| Crystal | Symmetry | System | Functional | Remark | Defect formation enthalpy ΔH_f [eV] |
|---|---|---|---|---|---|
| orthorhombic ScMnAlS4 | No. 74 | neutral scandium vacancy defect, 28-atom host supercell, chemical potentials taken from the elemental phases | SCAN+rVV10 | doubtful: it includes the strain energy of another functional's geometry | 7.31 |
| hexagonal Ti3PtC2 | No. 194 | neutral carbon vacancy defect, 48-atom host supercell, chemical potentials taken from the elemental phases | hybrid DFT (HSE06) | doubtful: it includes the strain energy of another functional's geometry | 2.31 |
| hexagonal Y5Sb3 | No. 193 | neutral antimony vacancy defect, 32-atom simulation cell, Sb-rich chemical potentials | DFT-PBEsol | - | 4.23 |
| tetragonal ZrRh2Cu | No. 123 | neutral carbon in an interstitial position, 32-atom host supercell, chemical potentials taken from the elemental phases | hybrid DFT (HSE06) | doubtful: it includes the strain energy of another functional's geometry | -0.82 |